GeSeTe, two-dimensional (2D) nanosheet, isotropic in-plane strain of -0.5% | SOGGA (remark: without LO-TO splitting) | highest zone-center phonon 258 cm-1
Co$_2$RuFeY$_4$ (Pm, No. 6), +1.5% (010) biaxial strain, out-of-plane dimension fixed | PBEsol+DMFT | computed band gap 0.00 eV